DFT results

[r2SCAN] NiTa2Si2 (P4/mbm, no. 127): volume = 14.2 Å³ per atom